Simulation summary

Compound; System; Theory; Remark; Activation energy from the adsorbed state [eV]; Energy of the transition state with respect to the infinitely separated reactants [eV]; Reverse barrier from the adsorbed products [eV]; Overall barrier height including desorption, max(E_j − E_i) over all states i and later states j [eV]
α-cristobalite SiO2(101) surface with 4.9 single silanol groups/nm²; reaction O-H* + SiCl4 + MeNH2 → O-SiCl3* + MeNH2·HCl (first ligand exchange), A_cell = 1.63 nm²; HSE06-D3(BJ)//r2SCAN+rVV10; r2SCAN+rVV10 missed its lab check on barriers; 0.48; -0.92; 1.66; 1.57